At the GGA-PBEsol level, Ta2Co3Si (P63/mmc) shows a V/N of 12.4 A^3/atom.